crystal; space group; case; method; remark; result
CrHf5; No. 123; -; PET-OMat-S (machine-learned potential); -; lowest zone-centre optic mode frequency (negative when imaginary) 48.93 cm⁻¹
In2Al2AsBi3; No. 156; -; DFT (r2SCAN); -; lowest zone-centre optic mode frequency (negative when imaginary) 23.43 cm⁻¹
In3GaSeS3; Pm; -1% biaxial strain in the (001) plane; DFT (PBEsol); "doubtful: it relaxed to a cell whose proportions differ from the given one's by over 8%; without LO-TO splitting"; top zone-centre optical mode 326 cm⁻¹
yttrium(III) telluride (Y2Te3); No. 167; -; PET-MAD-S 1.6 (machine-learned potential); -; "Tr(κL)/3 at room temperature 2.631 W/m-K; lattice contribution to the thermal conductivity normal to the c axis at room temperature 2.207 W/m-K; κL,c(300 K) 3.477 W/m-K; directionally averaged lattice thermal conductivity at room temperature without isotope scattering 2.652 W/m-K"